1. Y6In2NO (Fm-3m), neutral Y vacancy, 40-atom cell, from the pure elements: MACE-MPA-0 (machine-learned potential) defect formation energy 1.59 eV
2. Sr2ScPt4Zn3 (P-4m2), neutral Zn-on-Sc antisite, 40-atom cell, from the pure elements: r2SCAN+SOC (remark: doubtful: it includes the strain energy of another functional's geometry) defect formation energy 0.99 eV
3. Pt2La2Ca (P4/mbm), neutral lanthanum vacancy, 30-atom cell, from the pure elements: HSE06 (remark: doubtful: it includes the strain energy of another functional's geometry) defect formation energy 2.53 eV
4. SnMn2S6 (C2/m), neutral sulfur vacancy (next to 3 Mn), 27-atom cell, from the pure elements: HSE06 (remark: doubtful: it includes the strain energy of another functional's geometry) defect formation energy 0.19 eV
5. Ga5AlN5As (Cm), neutral Ga vacancy (site 1 of 5), 36-atom cell, from the pure elements: SevenNet-l3i5 (machine-learned potential) defect formation energy 0.13 eV
6. BeSe (P4/nmm), neutral beryllium vacancy, 64-atom cell, Se-rich: MACE-MPA-0+D3(BJ) (machine-learned potential) defect formation energy 0.94 eV
7. Ta6W5Ru (Immm), neutral W vacancy (site 1 of 3), 24-atom cell, from the pure elements: HSE06 (remark: doubtful: it includes the strain energy of another functional's geometry) defect formation energy 3.13 eV
8. Sc6SiAs2Se3 (C2/m), neutral As vacancy, 36-atom cell, from the pure elements: LDA (remark: doubtful: it includes the strain energy of another functional's geometry) defect formation energy 3.82 eV